Within RPBE, copper monotelluride (P-3m1) (remark: on (0001)) is found to have a RPBE potential of zero charge U_PZC of 0.20 V and a double-layer capacitance (RPBE) of 13.0 μF/cm². CuTe2 (P-3m1) was studied in RPBE (remark: on (10−10)), where its RPBE potential of zero charge U_PZC equals -0.43 V and its double-layer capacitance (RPBE) equals 14.4 μF/cm². CsPd15S2 (P-3) was studied in RPBE (remark: on (0001)), where its RPBE potential of zero charge U_PZC equals -1.89 V and its double-layer capacitance (RPBE) equals 10.4 μF/cm². In3Se4S (Cm) was studied in RPBE (remark: on (001)), where its RPBE potential of zero charge U_PZC equals 1.19 V and its double-layer capacitance (RPBE) equals 12.0 μF/cm². Within RPBE, CoNb2S6 (P-3m1) (remark: on (0001)) is found to have a RPBE potential of zero charge U_PZC of 1.24 V and a double-layer capacitance (RPBE) of 11.4 μF/cm². AgPdO2 (Pmmm) was studied in RPBE (remark: on (101)), where its RPBE potential of zero charge U_PZC equals 0.67 V and its double-layer capacitance (RPBE) equals 13.0 μF/cm². Within RPBE, BaPt5 (P6/mmm) (remark: on (30−31)) is found to have a RPBE potential of zero charge U_PZC of -0.95 V and a double-layer capacitance (RPBE) of 14.5 μF/cm². Pt6Sn5 (C2/c) was studied in RPBE (remark: on (112)), where its RPBE potential of zero charge U_PZC equals -0.39 V and its double-layer capacitance (RPBE) equals 17.7 μF/cm².